formula  space group  system  observed  functional  remark  IP [eV]
KCdCl3  Pnma  (010) surface, 8.1 Å film  -  GGA-PBE  -  7.15
hexagonal diamond Si(11-20) slab  -  H-passivated thin film, t = 3.8 Å  -  PBE0@PBE  -  6.44
ilmenite NaSbO3  R-3  (11-20) surface, 8.0 Å film  -  GGA-PBEsol  -  6.88
B3 AlP(110) slab  -  9.7 Å thick  -  GGA-PBE  -  5.71
In3Ga2P3As2  R3m  (11-20) surface, 4.1 Å film  -  r²SCAN  -  5.56
HgMg2SeTe2  Imm2  (100) surface, 9.0 Å film  -  GGA-PBEsol  -  5.49
WSSe  Imm2, #44  2D sheet, 1 layer thick  -  GGA-PBE  -  5.33
ordered Ga<sub>0.75</sub>Al<sub>0.25</sub>P<sub>0.75</sub>As<sub>0.25</sub>(010) slab  Cm, #8  7.9 Å thick  -  GGA-PBE  -  5.37
ordered GaP<sub>0.2</sub>As<sub>0.8</sub>(11-20) slab  R3m, #160  4.0 Å thick  -  GGA-PBE  -  5.29
ordered Sn<sub>0.5</sub>Ge<sub>0.5</sub>(10-10) slab  P6<sub>3</sub>mc, #186  H-passivated thin film, t = 3.7 Å  -  DFT-LDA  -  4.94
Hg<sub>2</sub>AsI(11-20) slab  R3m, #160  4.5 Å thick  -  GGA-PBEsol  -  5.64
ferroelectric LiNbO<sub>3</sub>(11-20) slab  R3c, #161  5.1 Å thick  -  HSE06@PBE  -  7.79
CdPTe<sub>3</sub>  R-3, #148  2D sheet, 1 layer thick  -  GGA-PBE  -  4.96
CdCl<sub>2</sub>  R-3m, #166  2D sheet, thickness of 3 layers  -  PBEsol+D3  -  7.70
ilmenite-type ZnTiO<sub>3</sub>(0001) slab  R-3, #148  4.7 Å thick  -  TPSS  -  5.98
CuPt-ordered Ga<sub>0.5</sub>In<sub>0.5</sub>As(11-20) slab  R3m, #160  8.3 Å thick  -  HSE  -  5.32
ordered In<sub>0.5</sub>Al<sub>0.5</sub>P<sub>0.25</sub>As<sub>0.75</sub>(010) slab  Cm, #8  6.1 Å thick  -  HSE06@PBE  -  5.56
In<sub>2</sub>O<sub>3</sub>  -  (0001) slab, thickness ≈ 10 Å  -  GGA-PBEsol  -  6.60
WZ InAs(10-10) slab  -  3.7 Å thick  InAs (F-43m): ionisation energy 5.3 eV (photoemission threshold)  r²SCAN  -  5.27
InGa<sub>5</sub>Te<sub>5</sub>Se  Cm, #8  2D sheet, 1 layer thick  -  HSE06@PBE  doubtful  5.48
GaBNP(11-20) slab  R3m, #160  6.4 Å thick  -  HSE06@PBE  -  5.79
alpha-cristobalite SiO<sub>2</sub>(100) slab  P4<sub>3</sub>2<sub>1</sub>2, #96  7.5 Å thick  SiO2 (amorphous): ionisation energy 9.4 eV  GGA-PBEsol  -  8.02
Ca<sub>2</sub>NCl(11-20) slab  R-3m, #166  9.0 Å thick  -  GGA-PBE  -  2.22
B1 RbF(001) slab  -  14.4 Å thick  -  GGA-PBEsol  -  5.75